Calculated properties

| formula | system | theory | remark | log10 of the reaction probability per collision (250 °C) |
|---|---|---|---|---|
| clean TiN (100) facet | reaction [C5H7O2]* + Ru(cymene)(chd) → [C5H7O2]Ru(cymene)* + chd (Ru(cymene)(chd) = (1,3-cyclohexadiene)(p-cymene)ruthenium) at a full inhibitor layer of acetylacetone (enol) (bound by Hacac → C5H7O2* + ½ H2; 3.4 per nm²), A = 1.78 nm², P = 10 Pa | transition-state theory on optB88-vdW//r2SCAN+rVV10 | not checked against measurements; from a constrained structure, not a true saddle; with estimated vibrations | -50.8 |